With PBEsol, we obtain for Ti3NbCN3 (space group Cm) a density of states within about 0.2 eV of the Fermi level of 0.377 states/eV per atom, a shear modulus (Hill average) of 196.0 GPa and a Young's modulus (Hill average) of 482.4 GPa.
With PBE, we obtain for the LiCuPb(11-20) surface (space group P63/mmc) (7.0 Å film) a surface energy of 0.64 J/m².
With WC, we obtain for S substituting for Se (3-fold site) in Chevrel-phase Mo6InSe8 (space group R-3) (1 in 16) a density of states within about 0.4 eV of the Fermi level of 0.549 states/eV per atom.
With EAM (force field), we obtain for WCu5 (space group P6322) (remark: without LO-TO splitting) a highest zone-center phonon frequency of 264 cm⁻¹.
With PBEsol, we obtain for Ac4O4BrCl3 (space group I4mm) a volume of 21.2 Å³ per atom.
With PBEsol, we obtain for the rocksalt TaC(001) surface (13.3 Å film) a theoretical band gap of 0.00 eV.
With MS2, we obtain for substitutional iodine on the selenium site in antifluorite Li2Se (1 in 16) (remark: doubtful: it includes the strain energy of another functional's geometry) a substitution energy of 2.58 eV.
Calculations on the Mo2N(11-20) surface (space group R-3m) (5.8 Å film) with PET-OMAD-S (machine-learned potential) yield a surface energy of 3.16 J/m².
With LDA, we obtain for an ultrathin sheet of RuFeBr6 (space group R3) (2 layers) (remark: doubtful) a net magnetic moment of 0.44 μB per atom.
With MACE-MPA-0+D3(BJ) (machine-learned potential), we obtain for WMoS3Te (space group Pmn21) a formation energy of -0.73 eV per atom.
With PBEsol0, we obtain for the ordered Si0.5Ge0.5(11-20) surface (space group P3m1) (7.9 Å film, hydrogen-capped) an electron affinity of 2.88 eV.
With SevenNet-l3i5 (machine-learned potential), we obtain for the ordered Mg0.5Zn0.5F2(100) surface (space group P-421m) (9.5 Å film) a surface energy of 0.53 J/m².